First-principles data

H2 adsorbed on Ru(0001) precovered with 2.9 tmm per nm², 1.02 nm² cell, tmm: trimethylenemethane
functional: rev-vdW-DF2
remark: an adsorbed state may be short-lived
net QTAIM charge on the adsorbate: -0.06 e
ΔΦ (after minus before adsorption): 0.00 eV
highest harmonic wavenumber of the adsorbate: 2283 cm^-1

interstitial H in a stack of amorphous HfO2 between W(110) electrodes, 1.6 Å from the electrode's outer plane at interface 1, 8.8×10¹³ per cm²
functional: DFT-HSE06
remark: one site in one model; only its sign was checked against measurements
ΔΦe, positive for increasing effective work function: 0.03 eV

the reaction Mo((CH3)3CN)2(N(CH3)2)2(NH2)* → Mo((CH3)3CN)2(N(CH3)2)2* + NH2* on Mo/N-terminated β-Mo2N(001)
functional: rev-vdW-DF2
remark: this method puts whole depositions too far uphill
ΔE_rxn (species adsorbed separately): -1.18 eV

unsupported 12-cation-layer (011) slab cleaved from ferroelectric o-Hf0.5Zr0.5O2 (Pca21), [001] polar axis, Hf and Zr on alternating atomic planes, adsorption of 3 H2O per face plus transfer of 1 H⁺ from the positive to the negative face in each 37 Å² cell
functional: r2SCAN+rVV10
remark: not checked against measurements
average bond length of 3-fold coordinated O at the negative polar surface: 2.10 angstrom
Bader charge averaged over O atoms bound to 3 cations on the face with negative polarization charge: -1.31 e
⟨d(M–OH)⟩ for OH bound to 1 cation on the P− face: 2.09 angstrom
Bader charge averaged over OH species bonded to 1 cation at the surface with negative bound charge: -0.68 e
average cation–OH bond length for 2-fold coordinated OH on the negative polar surface: 2.21 angstrom
mean q_Bader of OH bound to 2 cations (P− surface): -0.71 e

gas-phase silylation MoH2Cp2 + SiH4 → MoH2(SiH3)Cp + CpH
functional: transition-state theory with Eckart tunneling on PW6B95-D3(BJ)//ωB97X-D3(BJ)
remark: not checked against measurements; part of the path wasn't followed, so the barrier may be higher; needs a change of spin, so may be far slower
log10 of the singlet-channel high-pressure limiting rate coefficient in cm³ molecule⁻¹ s⁻¹ at 100 °C: -42.7
log10 of the singlet-channel high-pressure limiting rate coefficient in cm³ molecule⁻¹ s⁻¹ at 200 °C: -34.8
log10 of the singlet-channel high-pressure limiting rate coefficient in cm³ molecule⁻¹ s⁻¹ at 300 °C: -29.7
log10 of the singlet-channel high-pressure limiting rate coefficient in cm³ molecule⁻¹ s⁻¹ at 400 °C: -26.5

HBr/TiO2(110) (rutile, 2.6 molecules nm⁻² adsorbed on the clean surface), surface unit cell of 1.15 nm²
functional: r2SCAN+rVV10
remark: from a provisional projection; sensitive to the slab's thickness
ICOHP(Br-Ti), mean for added Br bonded to 1 Ti: -3.75 eV
mean Br-Ti bond order (ICOBI) for added Br bonded to 1 Ti: 0.86

tungstenite (WS2) (space group P63/mmc), ruthenium interstitial defect (Ru_{i})
functional: DFT-HSE06
remark: a lower state may be missing; this method missed its lab check on levels
spectral width of the emission at T = 300 K (h⁺ capture, initial q = -1): 0.20 eV

amorphous indium gallium zinc oxide with an atomic ratio of In:Ga:Zn = 1:3:2, O atom (bonded to 2 In and 1 Ga; 2.89 Å from the defect) at interstitial H (charge -1; as a hydroxyl; nearest metals Zn at 2.3 Å, Ga at 2.4 Å, Ga at 2.4 Å, In at 2.8 Å and In at 3.2 Å)
functional: DFT-r2SCAN
remark: not checked against measurements; a learned potential made the glass; metals trap two of the electrons, and in HSE06 such forms are almost never as stable as charge +1; includes a lasting rearrangement of the glass; without the cell's charged background, about 0.2 eV higher per unit of positive charge; with the core hole its sign may differ
initial-state chemical shift of the O 1s binding energy from its mean in the defect-free film: 0.27 eV
initial-state contribution to the O 1s binding energy shift, referenced to the same atom with no defect present: 0.65 eV

gas-phase dissociation GaCl2(OiPr)⁻ → GaCl2⁻ + OiPr
functional: ωB97M-V//ωB97X-D3(BJ)
remark: not checked against measurements
fragmentation energy at 0 K: 2.10 eV

Si(100)-(2×1), with one F on each dimer atom, etch step F(g) → F (on its neighbour Si), with the surface's Si-Si parted (the first reaction of F• near the Ge-Si back bond of (*Si)2GeF2; once the site has reacted with 1 F2; Ge in place of the reacting Si atom), 1.18 nm² cell
functional: r2SCAN+rVV10
remark: this method missed its lab check on barriers; another bond may react more easily; no saddle was found; semilocal DFT tends to lower or remove radicals' barriers
ETS − EIS: 0.00 eV

4H-SiC, substitutional hafnium on the carbon site (Hf_{C}), 4H, C(h) site, q = +2, Hf off-site in an interstitial-vacancy-like geometry, no phonon-carrier scattering, n_def = 1e20 cm⁻³, isotropic average
functional: HSE06 (partly with r2SCAN force constants) + T-matrix and Boltzmann transport
remark: the same calculation in r2SCAN missed its lab check on dopants that give free carriers; the defect's scattering is probably a little low; from a small supercell, whose images affect the defect strongly
lattice thermal conductivity κL at 300 K including only the force-constant perturbation of the defect: 188 W m-1 K-1

pristine TiN(100), ordered monolayer of the phosphonic acid C12H11O3P (R-PO(OH)2 → RPO3H* + ½ H2, R = biphenyl-4-yl), 3.2 molecules/nm², 2 per cell
functional: BEEF-vdW on rev-vdW-DF2 geometries
remark: this kind of calculation missed its lab check; such changes were mostly too negative
WF shift vs. uncoated substrate: -0.23 eV

bare m-HfO2(-111) surface, reaction Hf* + CH3COOH(g) → Hf(CH3COO)* + H* (on O) at a top Hf atom (originally bonded to 6 O), surface unit cell of 1.31 nm²
functional: HSE06-D3(BJ)//r2SCAN+rVV10
remark: not checked against measurements
reaction energy of ligand uptake: -2.90 eV

gallium zinc oxide (amorphous, 1 Ga per 1 Zn), Ga atom (neighbours O at 1.83, 1.88, 1.94 and 2.08 Å; nearest metal Ga at 2.72 Å; 1.84 Å from the defect) at an O vacancy (charge +1; the missing O was bonded to 2 Ga and 1 Zn; nearest metals Ga at 1.6 Å, Ga at 1.8 Å, Zn at 2.5 Å, Ga at 3.0 Å and Zn at 3.3 Å)
functional: HSE06 on r2SCAN geometries
remark: not checked against measurements; a learned potential made the glass; this method's Ga and In couplings were 30 to 70% too small in two measured radicals; the isotropic part lacks core polarization; this form is never the stable one in HSE06
a_iso for ⁶⁹Ga: 398 MHz
smallest-magnitude principal value of the ⁶⁹Ga hyperfine tensor: 359 MHz
intermediate-magnitude principal value of the ⁶⁹Ga hyperfine tensor: 364 MHz
principal ⁶⁹Ga hyperfine coupling constant of largest magnitude: 472 MHz

gaseous RhOI2, name: diiodooxorhodium
functional: ωB97X-D3(BJ)
Hirshfeld atomic charge of Rh: 0.40 e
Hirshfeld atomic charge of O: -0.21 e
q_Hirshfeld per I atom: -0.10 e
Hirshfeld Nα − Nβ for the Rh atom: 0.56
Hirshfeld Nα − Nβ for the O atom: 0.45
Hirshfeld spin population ρ_spin of each I: -0.01

amorphous indium gallium zinc oxide with an atomic ratio of In:Ga:Zn = 3:1:1, In atom (bonded to 6 O at 2.08 to 2.35 Å), quenched structure 2, no defects
functional: LAK on r2SCAN geometries
remark: such values missed their lab check, which had only other elements; a learned potential made the glass; the sign means little, as η is near 1
¹¹⁵In quadrupole coupling C_Q (eQV_zz/h): -207 MHz